{"formula": "Se8TaTi3", "sg": "R-3m", "xc": "r2SCAN+rVV10", "width of the hyperbolic frequency range [eV]": 0.04, "⟨ε_2^inter⟩ (800–2500 nm)": 13}